[PBEsol] Cu2CoSnSe4 in I-42m, V substituting for Sn, 1 in 4: substitution energy = 0.11 eV
[PET-OMat-S+D3(BJ) (machine-learned potential)] SnGe5 in Cm, arsenic dopant on a tin site, 1 in 6: substitution energy = 0.31 eV
[r2SCAN] Cu4Hf3Si2 in P-62m, nickel dopant on a copper site (12-fold site), 1 in 12: substitution energy = -0.48 eV
[r2SCAN] Pt2Co in I4/mmm, nickel dopant on a platinum site, 1 in 18: substitution energy = 0.19 eV
[HSE06] BaZnAl3 in I4mm, Sn substituting for Al (5-fold site), 1 in 15: substitution energy = -0.42 eV
[TM] C15 V2Ta in Fd-3m, magnesium dopant on a tantalum site, 1 in 8: substitution energy = 2.22 eV
[SevenNet-0 (machine-learned potential)] wurtzite CdTe, zinc dopant on a cadmium site, 1 in 18: substitution energy = 0.03 eV
[HSE06] ordered In0.25Ga0.5Al0.25Sb in P-42m, tin dopant on a gallium site, 1 in 8 (remark: doubtful: it includes the strain energy of another functional's geometry): substitution energy = 1.25 eV
[r2SCAN+rVV10] AlPtRuMo5 in Pmm2, palladium dopant on a platinum site, 1 in 4: substitution energy = 0.83 eV
[LDA] Mg2GeSiN4 in Pmn21, Fe substituting for Si, 1 in 4 (remark: doubtful: it includes the strain energy of another functional's geometry): substitution energy = 4.93 eV
[HSE06] Nb2Cs5S4Cl9 in Immm, titanium dopant on a niobium site, 1 in 4: substitution energy = -0.27 eV
[PBEsol] GaCoRhFe in F-43m, zinc dopant on a gallium site, 1 in 8: substitution energy = 0.49 eV
[r2SCAN+SOC] AuBiOS in Cmme, Sn substituting for Bi, 1 in 8 (remark: doubtful: it includes the strain energy of another functional's geometry): substitution energy = -0.22 eV
[PET-OMat-S (machine-learned potential)] Be2CsI5 in C2, tellurium dopant on an iodine site (site 1 of 3), 1 in 20: substitution energy = 1.55 eV
[LDA] GeSi11 in R3, aluminum dopant on a germanium site, 1 in 4 (remark: doubtful: it includes the strain energy of another functional's geometry): substitution energy = 0.72 eV
[r2SCAN] ordered Sn0.75Ge0.25S0.75Se1.25 in P3m1, niobium dopant on a tin site (site 2 of 3), 1 in 12 (remark: doubtful: it includes the strain energy of another functional's geometry): substitution energy = -1.49 eV